Crystal; Space group; System; Method; Remark; Result
4H-SiC; -; P substitutional on Si neighboring a F substitutional on C, lowest-energy configuration for each charge state; HSE06 hybrid DFT; not checked against measurements; "lowest principal value of the force dipole tensor at defect charge q = +1, Fermi level at the top of the valence band (positive when it dilates the crystal) -0.2 eV; middle principal elastic dipole moment at charge +1, Fermi level at VBM (sign convention: positive expands the crystal) 8.7 eV; largest elastic dipole eigenvalue at charge +1, Fermi energy at the valence-band maximum (positive if the lattice expands) 15.8 eV"
polar orthorhombic HfO₂; Pca2₁, #29; vacant Hf site neighboring a Ti substitutional on Hf, lowest-energy configuration for each charge state; r2SCAN meta-GGA; not checked against measurements; "lowest principal value of the force dipole tensor at defect charge q = -2, Fermi level at the top of the valence band (positive when it dilates the crystal) -7.4 eV; middle principal elastic dipole moment at charge -2, Fermi level at VBM (sign convention: positive expands the crystal) 4.5 eV; largest elastic dipole eigenvalue at charge -2, Fermi energy at the valence-band maximum (positive if the lattice expands) 13.6 eV"